DFT results

1. porous OSG (SiCOH) with CH3/Si = 2/3 (Si₂₇C₁₈O₄₅H₅₄ cell), one triplet O2 molecule, static, min.-energy site, 1 cell, d(center–nearest atom) = 2.6 Å in pristine glass, min. contact d(O···H) = 2.58 Å: r2SCAN+rVV10 (remark: the glass is a bond-switching model; the search can miss sites where the gas takes an electron or reacts) Bader charge of the molecule -0.01 e, share of the free molecule's spin that stays on it 0.99, bond length in the molecule 1.225 Å, largest displacement of an atom of the glass 0.21 Å, strain energy of the glass 0.01 eV
2. SiO₂ glass of ordinary density modelled by the bond-switching method, one H2O molecule, single-cell bottleneck in a ring containing 7 silicon and 7 oxygen atoms, center-to-nearest-atom distance 2.37 Å in the pristine glass, closest approach 1.72 Å between H and O, evaluated at the transition state: r2SCAN+rVV10 (remark: the glass is a bond-switching model) Bader charge of the molecule -0.02 e, longest bond length in the molecule 0.967 Å, largest displacement of an atom of the glass 0.30 Å, strain energy of the glass 0.28 eV
3. amorphous Si-O-C network in which 9% of the atoms are C and none are H (model stoichiometry Si₄₂C₁₀O₆₄), one NH3 molecule, static, min.-energy site, 1 cell, d(center–nearest atom) = 2.42 Å in pristine glass, min. contact d(N···Si) = 2.03 Å: r2SCAN+rVV10 (remark: the glass is a bond-switching model; for the intact gas, which may also react with the glass) Bader charge of the molecule 0.08 e, longest bond length in the molecule 1.021 Å, largest displacement of an atom of the glass 0.33 Å, strain energy of the glass 1.00 eV
4. Si₄O₅N₂ in non-crystalline form, one HF molecule, static, min.-energy site, 1 cell, d(center–nearest atom) = 2.57 Å in pristine glass, min. contact d(H···O) = 1.63 Å: r2SCAN+rVV10 (remark: a learned potential made the glass; for the intact gas, which may also react with the glass) Bader charge of the molecule -0.04 e, bond length in the molecule 0.956 Å, largest displacement of an atom of the glass 0.08 Å, strain energy of the glass 0.06 eV
5. amorphous SiC:H dielectric whose H atomic fraction is 42% (represented by Si₄₀C₄₄H₆₀), one NH3 molecule, at the transition state in the bottleneck of one cell, centered 1.63 Å from the nearest atom of the unperturbed glass, shortest contact H···H 1.65 Å: r2SCAN+rVV10 (remark: the glass is a bond-switching model; a lower path may be missing) Bader charge of the molecule 0.01 e, longest bond length in the molecule 1.018 Å, largest displacement of an atom of the glass 1.00 Å, strain energy of the glass 0.37 eV